Computed values

formula; space group; method; average electron effective mass [m_0]
HfPbSiGeO8; Imm2; DFT (PBEsol); 0.22
NaMnBi; P4/nmm; DFT (r2SCAN); 1.00